Simulation summary

Q: What does r²SCAN give for Cr$_3$Fe in Cmmm, #65?
A: The ρλ along the worst axis is 44.1 ×10⁻¹⁶ Ω m².

Task: estimate the r²SCAN result for CaY$_2$Se$_3$ in Immm, #71.
Answer: ρλ along the worst axis 22.9 ×10⁻¹⁶ Ω m²

Q: What does r²SCAN give for Nb$_3$P$_2$ in Pnma, #62?
A: The ρλ along the worst axis is 20.5 ×10⁻¹⁶ Ω m².

Task: estimate the r²SCAN result for BaPd$_3$Sb in Imma, #74.
Answer: ρλ along the worst axis 38.0 ×10⁻¹⁶ Ω m²

Q: What does r²SCAN give for Au$_2$NiAl in P4mm, #99?
A: The ρλ along the worst axis is 10.6 ×10⁻¹⁶ Ω m².

Task: estimate the r²SCAN result for Fe$_3$IrSi$_4$ in R3, #146.
Answer: ρλ along the worst axis 29.6 ×10⁻¹⁶ Ω m²

Task: estimate the r²SCAN result for TiIr$_2$ in C2/m, #12.
Answer: ρλ along the worst axis 19.1 ×10⁻¹⁶ Ω m²

Task: estimate the r²SCAN result for Mg$_2$Pt$_9$In in P4/mmm, #123.
Answer: ρλ along the worst axis 14.0 ×10⁻¹⁶ Ω m²